Calculated properties

Calculations on one Ar atom in a-Ga2O3 with rev-vdW-DF2 on r2SCAN+rVV10 geometries (remark: not checked against measurements; a learned potential made the glass) yield a solution energy at the most stable site (relative to the free gas, negative if bound, median of 5 cells) of 0.94 eV.
With rev-vdW-DF2 on r2SCAN+rVV10 geometries, we obtain for one He atom in amorphous WO3 (remark: not checked against measurements; a learned potential made the glass; its cells are open ones, with large voids; in some cells counted from a lower form of the glass) a solution energy at the most stable site (relative to the free gas, negative if bound, median of 3 cells) of -0.03 eV.